Simulation summary

Crystal & Symmetry & Functional & Remark & Formation energy [eV atom⁻¹] & experiment \\
\hline
monoclinic Ti$_{8}$ZnSb$_{2}$ & C2/m, No. 12 & r²SCAN+rVV10 & - & -0.29 & - \\
rhombohedral MgCd$_{3}$PdPtCu$_{6}$ & R3m, No. 160 & r2SCAN meta-GGA & - & -0.20 & - \\
monoclinic Co$_{2}$Ni$_{3}$PtCu$_{8}$ & C2, No. 5 & r2SCAN meta-GGA & doubtful: it includes the strain energy of another functional's geometry & 0.06 & - \\
monoclinic In$_{2}$Al$_{5}$GaP$_{6}$Sb$_{2}$ & Cm, No. 8 & DFT (PBEsol) & - & -0.28 & - \\
orthorhombic Ti$_{3}$Ir$_{2}$NiInAl$_{2}$ & Amm2, No. 38 & HSE06 hybrid DFT & doubtful: it includes the strain energy of another functional's geometry & -0.83 & - \\
ZrPbO4 & I41md & HSE06 hybrid DFT & - & -2.17 & - \\
tetragonal BaTeSe$_{2}$ & P4mm, No. 99 & HSE06 hybrid DFT & - & -1.15 & - \\
orthorhombic Ca$_{4}$FePtO$_{8}$ & Cmmm, No. 65 & DFT (PBEsol) & - & -2.16 & - \\
triclinic Mg$_{2}$Pb$_{6}$Te$_{5}$SSe$_{2}$ & P1, No. 1 & r2SCAN meta-GGA & doubtful: it includes the strain energy of another functional's geometry & -0.68 & - \\
tetragonal CaZrV$_{2}$O$_{8}$ & I$\bar{4}$m2, No. 119 & DFT (PBEsol) & - & -2.90 & - \\
monoclinic Y$_{2}$Au$_{2}$Zn$_{3}$ & C2/m, No. 12 & PET-MAD-S 1.6 (machine-learned potential) & - & -0.65 & - \\
monoclinic Ga$_{5}$AlAs$_{2}$Sb$_{4}$ & Pm, No. 6 & r²SCAN+SOC & - & -0.29 & - \\
Sc2Pt11AuIn2 & I4/mmm & DFT (PBEsol) & - & -0.71 & - \\
tetragonal Sc$_{2}$Pt$_{10}$SiGe & I4/mmm, No. 139 & PET-OMat-S (machine-learned potential) & - & -0.86 & - \\
monoclinic Cu$_{2}$ZrSe$_{3}$ & P2$_{1}$/m, No. 11 & PET-OMat-S+D3(BJ) (machine-learned potential) & - & -0.68 & - \\
ScTiCo2 & P4/mmm & DFT-LDA & doubtful: it includes the strain energy of another functional's geometry & -0.41 & - \\
orthorhombic Hf$_{2}$TaMoSi$_{2}$ & Pmc2$_{1}$, No. 26 & r2SCAN meta-GGA & - & -0.79 & - \\
monoclinic NbMoGe$_{4}$ & C2/m, No. 12 & PET-MAD-S 1.6 (machine-learned potential) & - & -0.16 & - \\
Al8P5As3 & Pm & MACE-MPA-0 (machine-learned potential) & - & -0.57 & - \\
NbSn2S6 & C2/m & rVV10 & - & -0.67 & - \\
monoclinic Hf$_{2}$SnSSe$_{5}$ & Cm, No. 8 & r²SCAN+rVV10+SOC & doubtful: it includes the strain energy of another functional's geometry & -1.16 & - \\
tetragonal Ga$_{2}$Se$_{3}$ & I4$_{1}$md, No. 109 & PBEsol+D3(BJ) & doubtful: it includes the strain energy of another functional's geometry & -0.46 & Ga2Se3 (phase not stated): formation enthalpy = -406 kJ/mol (298 K, emf cell) \\
tetragonal Ti$_{2}$Ga$_{5}$ & P4/mbm, No. 127 & PBEsol+D3(BJ)+SOC & doubtful: it includes the strain energy of another functional's geometry & -0.45 & - \\
hexagonal ordered Ta$_{0.125}$Nb$_{0.875}$N & P$\bar{6}$m2, No. 187 & DFT (PBEsol) & - & -1.31 & - \\
tetragonal Mn$_{2}$FePdCoNi & I4mm, No. 107 & r2SCAN meta-GGA & - & -0.23 & - \\
rhombohedral V$_{2}$CGe & R3m, No. 160 & vdW-DF2 & doubtful: it includes the strain energy of another functional's geometry & -0.28 & - \\
LaScTiRuO6 & R3 & OFR2 & doubtful: it includes the strain energy of another functional's geometry & -2.82 & - \\
triclinic CsHg$_{2}$TlTeSe$_{3}$ & P1, No. 1 & PET-MAD-S 1.6+D3(BJ) (machine-learned potential) & - & -0.52 & - \\
orthorhombic WPdSi & Pnma, No. 62 & SCAN+rVV10 & doubtful: it relaxed to a cell whose proportions differ from the given one's by over 8% & -0.20 & - \\
orthorhombic CrIr$_{2}$ & Cmcm, No. 63 & DFT (PBEsol) & - & -0.22 & - \\
Cd5ZnS5Se & Cm & r²SCAN+rVV10 & - & -0.84 & - \\
Y2Sc3GaN6 & C2/m & DFT (PBEsol) & - & -1.58 & - \\